## ordered Mg$_{0.75}$Cd$_{0.25}$ (Pm-3m)
LDA results
density of states within about 0.2 eV of the Fermi level: 0.404 states/eV per atom
mean Fermi velocity: 10.61 10⁵ m/s

## TaVC2 (P4/mmm)
PW91 results
density of states within about 0.2 eV of the Fermi level: 0.497 states/eV per atom
mean Fermi velocity: 5.232 10⁵ m/s

## LaBi (lanthanum bismuthide), (001) film, about 10 Å thick, with Ga for the outermost La
LDA (VWN) results
density of states within about 0.2 eV of the Fermi level: 1.073 states/eV per atom

## TaFeP (Pnma), (010) surface, 7.1 Å film
LDA results
remark: doubtful
density of states within about 0.2 eV of the Fermi level: 0.834 states/eV per atom

## (001)-oriented WMo$_{2}$ surface (I4/mmm), 14.1 Å film
LDA results
density of states within about 0.2 eV of the Fermi level: 0.806 states/eV per atom

## rutile VO2 (P42/mnm)
PBEsol results
density of states within about 0.2 eV of the Fermi level: 0.498 states/eV per atom
spin polarisation near the Fermi level: 86.77 %
largest spin moment on one atom: 1.001 μB

## HfWC (P3m1)
PBEsol results
density of states within about 0.2 eV of the Fermi level: 0.362 states/eV per atom
mean Fermi velocity: 2.249 10⁵ m/s
shear modulus (Hill average): 116.0 GPa
Young's modulus (Hill average): 301.6 GPa
elastic constant C11: 440.9 GPa
elastic constant C12: 162.7 GPa

## (010)-oriented NiCu$_{4}$Al$_{5}$ surface (Cm), 6.1 Å film
r2SCAN results
remark: doubtful
density of states within about 0.2 eV of the Fermi level: 0.479 states/eV per atom

## TaS2 (R-3m), sheet, 2 layers
PBEsol results
density of states within about 0.2 eV of the Fermi level: 0.485 states/eV per atom

## (100)-oriented CuBiOTe surface (P4/nmm), 6.1 Å film
r2SCAN results
remark: doubtful
density of states within about 0.2 eV of the Fermi level: 0.145 states/eV per atom

## W3GeSi5 (Fmm2)
PBE results
remark: doubtful
density of states within about 0.2 eV of the Fermi level: 0.093 states/eV per atom

## CoNiSi2 (Pmm2), (110) surface, 4.3 Å film
r²SCAN+rVV10 results
density of states within about 0.2 eV of the Fermi level: 0.482 states/eV per atom
spin polarisation near the Fermi level: -28.03 %
largest spin moment on one atom: 0.972 μB

## (001)-oriented ordered Hf$_{0.5}$Zr$_{0.5}$N surface (Pmmn), 16.5 Å film
r2SCAN results
density of states within about 0.2 eV of the Fermi level: 0.327 states/eV per atom

## L12 NiAu3 (Pm-3m)
PBEsol results
remark: doubtful
density of states within about 0.2 eV of the Fermi level: 0.614 states/eV per atom
mean Fermi velocity: 5.200 10⁵ m/s

## MoMn (Cmmm), (010) surface, 12.7 Å film
PBEsol results
density of states within about 0.2 eV of the Fermi level: 1.127 states/eV per atom
spin polarisation near the Fermi level: 29.79 %
largest spin moment on one atom: 2.100 μB

## gamma-TiCu (P4/nmm)
PBE results
density of states within about 0.2 eV of the Fermi level: 0.624 states/eV per atom
mean Fermi velocity: 3.781 10⁵ m/s